First-principles data

H2I4LaSc (No. 12) by rVV10 -> mh* (harmonic average over directions) 2.150 m_e, mixing energy relative to LaHI2 and ScHI2 in the P63/mmc structure 27.70 meV atom⁻¹
LaYAsSb (R3m), neutral As-on-Sb antisite, 28-atom cell, from the pure elements by DFT-LDA (remark: doubtful: it includes the strain energy of another functional's geometry) -> formation energy E_f -0.3 eV
La2ZrO5 (Cmcm), neutral Li interstitial, 32-atom cell by vdW-DF3-opt1 -> calculated maximum gap around the Fermi energy 3.323 eV, calculated E_LUMO − E_HOMO 0.000 eV
CaF2-type Al2Pt, substitutional Bi on the Al site, 1 in 16 by vdW-DF-C09 (remark: doubtful: it includes the strain energy of another functional's geometry) -> substitution energy 1.9 eV
BaCd, (110) slab, about 9 Å thick by DFT (PBEsol) -> density of electronic states g(E) within roughly 0.2 eV on either side of the Fermi level 0.954 states/eV per atom
L21 Co2FeSi, substitutional Sn on the Fe site, 25% Sn by TASK -> density of electronic states g(E) within roughly 0.4 eV on either side of the Fermi level 0.191 states/eV per atom, electron spin polarization in an energy window around EF 45.90 %, net spin magnetic moment per cell 20 μB, largest atomic spin magnetic moment 3.208 μB
As2Cs4Ni (No. 166), neutral missing Cs atom (4-fold site), 28-atom cell by GAM -> net spin magnetic moment per cell 7 μB, largest atomic spin magnetic moment 0.762 μB
Al2CoRh (No. 225), neutral missing Rh atom, 32-atom cell by r2SCAN meta-GGA -> mean outward NN displacement Δr around the defect -0.119 Å, greatest distance moved by any host atom 0.119 Å
As2BaNbNi (No. 119) by DFT (PBEsol) -> density of electronic states g(E) within roughly 0.4 eV on either side of the Fermi level 0.732 states/eV per atom
As2CaCu2 (No. 164), substitutional Ge on the As site, 1 in 18 by DFT-LDA (remark: doubtful: it includes the strain energy of another functional's geometry) -> substitution energy 0.7 eV
TaV5 (No. 10) by r2SCAN meta-GGA -> density of electronic states g(E) within roughly 0.4 eV on either side of the Fermi level 1.537 states/eV per atom
Na3AgAu2C6 (C2/m) by r2SCAN meta-GGA -> bulk modulus B 48 GPa
InSbSe5Sn2 (No. 36), 2D sheet, 2 layers by rVV10 -> cleavage energy 0.9 J m-2
Ba4Au3Zn (Pmm2), neutral Au-on-Zn antisite, 32-atom cell by vdW-DF3-opt2 -> density of electronic states g(E) within roughly 0.4 eV on either side of the Fermi level 0.744 states/eV per atom
PtSTe (Pm), Sb substituting for Te (site 1 of 4), 1 in 8 by rVV10 -> density of electronic states g(E) within roughly 0.4 eV on either side of the Fermi level 0.325 states/eV per atom
Al3NbTi2 (No. 65), substitutional In on the Al site (next to 4 Al, 2 Nb and 6 Ti), 1 in 18 by AM05 -> density of electronic states g(E) within roughly 0.4 eV on either side of the Fermi level 0.696 states/eV per atom